{"compound": "rutile TiO2", "space_group": "P42/mnm", "system": "substitutional Al on the Ti site adjacent to an O vacancy (Al(Ti)–V(O)), charge 0, spin 1/2, about C1 symmetry, nucleus: Ti with 6 O at 1.86 to 2.04 Å, 2.8 Å from the atom with the most spin", "method": "HSE06", "remark": "not checked against measurements", "nuclear quadrupole coupling constant CQ of ⁴⁷Ti [MHz]": 24.5, "EFG asymmetry parameter η": 0.33}